First-principles data

- α-cristobalite SiO₂(101) slab with single (Q3) silanols at a coverage of 4.9 nm⁻², Ge atom (bonded to 4 F, and to O of the surface) of intact adsorbed GeF4, coverage 0.61 per nm²: r²SCAN on r²SCAN+rVV10 geometries (remark: at best metastable, as a reacted form is lower) net Bader charge of the germanium atom in the ground state 2.70 e, Ge Bader charge (core-hole state, incl. hole charge) 3.06 e, increase in the adsorbate's Bader electron population with the core hole (an overestimate of the charge transfer) 0.17